DFT results

hexagonal gallium nitride, gallium on the nitrogen site, charge 0, spin 1, about C3v symmetry, nucleus: Ga with 3 N at 1.96 to 1.97 Å and 1 Ga at 2.22 Å, 2.22 Å from the atom with the most spin by r²SCAN on HSE06 geometries -> quadrupole coupling eQVzz/h of ⁶⁹Ga -23.4 MHz, net spin on the atom (in its Voronoi cell) 0.005 electrons
β-gallium oxide (C2/m, monoclinic), phosphorus on the oxygen site, charge +2, spin 1/2, on the O site with 3 Ga at a mean 1.91 Å, about C1 symmetry, nucleus: Ga with 5 O at 1.92 to 2.09 Å and 1 P at 2.38 Å, 2.38 Å from the atom with the most spin by DFT-HSE06 (remark: this charge is never the stable one) -> quadrupole coupling eQVzz/h of ⁶⁹Ga -15.8 MHz, field-gradient asymmetry η 0.49, net spin on the atom (in its Voronoi cell) 0.042 electrons, net s spin on the atom (in its PAW sphere) 0.008 electrons, net p spin on the atom (in its PAW sphere) 0.014 electrons, net d spin on the atom (in its PAW sphere) 0.009 electrons